{"formula": "amorphous ternary oxide containing indium and zinc in a mole ratio of 1 to 3", "case": "Zn atom (bonded to 3 O at 1.86 to 1.97 Å), defect-free, quenched sample 1", "xc": "r2SCAN with semicore states", "remark": "such values missed their lab check; a learned potential made the glass", "electric quadrupole interaction constant C_Q(⁶⁷Zn) [MHz]": 57.0}
{"formula": "reaction H3PO4 + Ti(OH)3(OSi(OH)3) → Ti(OH)3(OP(O)(OH)2) + Si(OH)4 in aqueous solution", "case": "undissociated molecules at 1 mol/L in pure water, no explicit solvent", "xc": "PBE0-D3(BJ)/SMD//B3LYP-D4", "remark": "checked against only a few measurements", "ΔG at 25 °C [kJ mol⁻¹]": -9.1}